With HSEsol, we obtain for monoclinic Rb₂Zn₃Se₄O₁₂ (#14) a computed minimum direct band gap of 5.69 eV.